When LuCuCd2Se4 (Pnma) is calculated with r2SCAN+rVV10, the net moment is 0.00 μB per atom.
We ran DFT (r2SCAN) on ullmannite-type PdSbS and found that its net moment is 0.00 μB per atom.
When Nb2PdAl3 (P63/mmc) is calculated with r2SCAN+rVV10, for the best-conducting or the mean polarisation, the energy of the lowest plasmon for the best-conducting or the mean polarisation is 19.58 eV.
When Si8B2As4O25 (R3) (gap: G0W0) is calculated with the Bethe-Salpeter equation (on r2SCAN's bands), the binding energy of the lowest singlet exciton by the Bethe-Salpeter equation is 2.416 eV, the height of the first bright exciton above the lowest singlet is 161 meV, the separation of the lowest singlet from the first that isn't dark is 161 meV, the total oscillator strength of the first bright exciton is 0.12 per nm³, the best-polarised oscillator strength of the first bright exciton is 0.4 per nm³ and the height of the lowest singlet exciton above the lowest triplet is 511.5 meV.
When K2NbOBr5 (Imm2) is calculated with a switching path, the ideal switching field is 7.5 MV/cm, the ideal switching field over the depolarising field P/ε0 is 4.58 % and the depth of the polar well as a share of the barrier is 100 %.
We ran r2SCAN+D4 on Ta2Te (P4/nmm) and found that its depth of a free layer's highest filled level below the vacuum's is 3.73 eV, its step in the vacuum level across a free layer is 0.00 eV, its calculated excess of a free layer's band gap over the crystal's is 0.00 eV, its net moment of a free layer is 0 μB per nm² and its exfoliation energy is 24.9 meV/Å².
We ran HSE06 with spin-orbit coupling on Bi2MgI2 (R-3m) and found that its band gap by HSE06 with spin-orbit coupling is 0.50 eV and its topological band gap by HSE06 is 0.50 eV.
When Li2BiCuI6 (R3) is calculated with r2SCAN+D4, the energy of formation is -0.77 eV per atom.
When LiCa3F6 (R-3m) is calculated with r2SCAN, for the best-conducting or the mean polarisation, the photon energy at which transitions between bands give an ε2 of 1 for the best-conducting or the mean polarisation is 10.11 eV and the energy of the lowest plasmon for the best-conducting or the mean polarisation is 1.53 eV.
When K2Na3InO4 (Pnnm) is calculated with DFT (r2SCAN), the calculated least direct gap is 2.59 eV.
When β-SnS (Cmcm) is calculated with HSE06+D3, the energy of formation is -0.52 eV per atom. As measured, SnS (Pnma) has a formation enthalpy of -100 kJ/mol, or -0.518 eV/atom (298 K).
We ran hybrid DFT (HSE06) on NaTlCr2O8 (I-4) and found that its calculated band gap is 1.63 eV.
We ran DFT (r2SCAN) on CsTaF6 (Ia-3) and found that its electronic permittivity is 2.00, its lowest optical vibration at Γ is -25 cm⁻¹ and its highest vibration at Γ, with the longitudinal shift is 688 cm⁻¹.
We ran DFT (r2SCAN) on TiSiAs (P4/nmm) and found that its calculated band gap is 0.00 eV.
We ran DFT (r2SCAN) on TeO3 (Fd-3m) and found that its net moment is 0.00 μB per atom.
We ran rev-vdW-DF2 on NaH2Se(SeH) (P21) and found that its volume is 18.9 Å³ per atom.
We ran DFT (r2SCAN) on LaNi5P3 (Cmcm) and found that its energy of formation is -0.86 eV per atom.
We ran r2SCAN, of the electrons alone, at long wavelengths on Bi2MoO6 (Aea2) and found that its refractive index is 2.410 and its birefringence is 0.099.
We ran DFT (r2SCAN) on Sr2As (I4/mmm) and found that its net moment is 0.00 μB per atom.
When MoTc3 (Pm-3m) is calculated with DFT (r2SCAN), the volume is 14.6 Å³ per atom.
When BaEuS6 (P-4) is calculated with DFT (r2SCAN), the energy of formation is -1.22 eV per atom.
We ran DFT (r2SCAN) on Li3MgNCl2 (R3m) and found that its volume is 14.6 Å³ per atom.
When GaAlSe3 (Cmc21) is calculated with HSE06+D3, the calculated least direct gap is 2.68 eV, the density is 5.08 g/cm³ and the energy above competing phases is -1 meV/atom.
When RbAu3Te2 (P-3m1) is calculated with hybrid DFT (HSE06), the calculated least direct gap is 2.52 eV.